When a GdSb<sub>2</sub>(112) slab (Cmce, No. 64) is calculated with r2SCAN+rVV10, the surface energy is 0.8 J/m². We ran r2SCAN+rVV10 on a ZnLuKTe<sub>3</sub>(011) slab (Cmcm, No. 63) and found that its surface energy is 0.4 J/m².